First-principles data

| crystal | space group | system | method | remark | ΔE_sub [eV] |
|---|---|---|---|---|---|
| Mg3Cd3Se2Te4 | No. 156 | vanadium incorporated on the cadmium sublattice (site 1 of 3), substitution level 1/9 | DFT-r2SCAN | - | 0.59 |
| Y4Sb3Bi | No. 221 | arsenic incorporated on the bismuth sublattice, substitution level 1/4 | MACE-MPA-0 (machine-learned potential) | - | -1.23 |
| Ga5Al2Sb7 | P1 | Si substituting for Ga (site 1 of 3), 1 in 10 | DFT-r2SCAN | doubtful | 1.59 |
| TaMoIr2Co4 | No. 38 | rhenium incorporated on the molybdenum sublattice, substitution level 1/4 | MACE-MPA-0 (machine-learned potential) | - | 0.28 |
| Cu4ZnAl3 | No. 51 | tin incorporated on the aluminum sublattice (site 1 of 3), substitution level 1/12 | DFT-PBEsol | doubtful | 1.27 |
| BaY2O4 | Cmcm | Cl substituting for O (next to 2 Y), 1 in 16 | DFT-HSE06 | - | 3.49 |
| SnS | No. 11 | tellurium incorporated on the sulfur sublattice, substitution level 1/16 | PET-MAD-S 1.6 (machine-learned potential) | doubtful: it includes the strain energy of another functional's geometry | 0.70 |
| SrLaGa2 | No. 2 | germanium incorporated on the gallium sublattice (8-fold site), substitution level 1/16 | PET-MAD-S 1.6 (machine-learned potential) | - | -0.46 |
| ScTiIr | P31m | Hf substituting for Ti, 1 in 9 | MACE-MPA-0 (machine-learned potential) | - | 0.00 |
| Cu2I3 | No. 9 | silver incorporated on the copper sublattice (site 2 of 2), substitution level 1/12 | DFT-PBEsol | - | 0.09 |
| TiAlN | I-4m2 | Zr substituting for Ti, 1 in 10 | DFT-r2SCAN | - | 0.12 |
| Ga4Al2P3As3 | No. 115 | indium incorporated on the gallium sublattice (site 1 of 2), substitution level 1/16 | DFT (LDA) | doubtful: it includes the strain energy of another functional's geometry | 0.47 |
| AgZnPS4 | No. 82 | silicon incorporated on the phosphorus sublattice, substitution level 1/5 | DFT-HSE06 | doubtful: it includes the strain energy of another functional's geometry | 0.13 |
| WMo3P6As2 | No. 8 | selenium incorporated on the phosphorus sublattice (site 2 of 6), substitution level 1/18 | DFT-HSE06 | - | 1.24 |
| Ba4GeP | Fddd | Si substituting for Ge, 1 in 4 | SevenNet-l3i5 (machine-learned potential) | - | 0.50 |
| Ta2W3Mo4 | No. 164 | vanadium incorporated on the molybdenum sublattice (next to 1 Mo, 3 Ta and 4 W), substitution level 1/16 | DFT-PBEsol | - | -0.04 |
| MgScZnIn | No. 216 | lithium incorporated on the magnesium sublattice, substitution level 1/8 | DFT-HSE06 | - | -0.53 |
| Ca5Ir3O12 | No. 189 | boron incorporated on the oxygen sublattice (5-fold site), substitution level 1/24 | DFT-r2SCAN | - | 6.43 |
| Sc2TiGa9 | No. 123 | aluminum incorporated on the gallium sublattice (site 4 of 4), substitution level 1/18 | MACE-MPA-0 (machine-learned potential) | - | 0.03 |
| K6CuSi2O8 | No. 2 | phosphorus incorporated on the oxygen sublattice (site 4 of 4), substitution level 1/16 | vdW-DF-C09 | doubtful: it includes the strain energy of another functional's geometry | 6.26 |
| Ga3Al2P4Sb | No. 8 | magnesium incorporated on the aluminum sublattice (next to 4 P), substitution level 1/6 | PET-OMat-S (machine-learned potential) | - | 0.32 |
| Pd5HgP | P4/mmm | Zn substituting for Hg, 1 in 4 | MS2 | doubtful: it includes the strain energy of another functional's geometry | -0.56 |
| Sc3MnS6 | No. 146 | titanium incorporated on the scandium sublattice (site 1 of 3), substitution level 1/9 | DFT-HSE06 | doubtful: it includes the strain energy of another functional's geometry | 0.47 |
| C14 ZrV2 | - | titanium incorporated on the vanadium sublattice (site 2 of 2), substitution level 1/24 | DFT-HSE06 | - | 0.36 |
| FeCo2Ga | No. 225 | zirconium incorporated on the gallium sublattice, substitution level 1/8 | DFT-r2SCAN | - | 0.72 |
| Pb7S4Se3 | P1 | I substituting for Se (site 2 of 3), 1 in 6 | DFT-PBEsol | doubtful | 0.81 |
| Ba2PN3 | No. 2 | lead incorporated on the barium sublattice (11-fold site), substitution level 1/12 | r2SCAN+rVV10 | - | 3.05 |
| chalcopyrite AgAlSe2 | I-42d | Ge substituting for Se, 1 in 16 | DFT (LDA) | doubtful: it includes the strain energy of another functional's geometry | 2.68 |
| SrAsH | No. 11 | silicon incorporated on the arsenic sublattice, substitution level 1/16 | vdW-DF-cx | doubtful: it includes the strain energy of another functional's geometry | 2.10 |
| MgCd4S2Se3 | No. 8 | indium incorporated on the cadmium sublattice (site 2 of 4), substitution level 1/12 | DFT-PBEsol | doubtful | 0.74 |
| Au3In4Bi3 | No. 156 | zinc incorporated on the gold sublattice (next to 3 Au and 4 In), substitution level 1/9 | DFT-r2SCAN | - | 0.22 |
| In8P5Sb3 | No. 6 | tellurium incorporated on the antimony sublattice (site 1 of 3), substitution level 1/6 | OFR2 | doubtful: it includes the strain energy of another functional's geometry | -0.04 |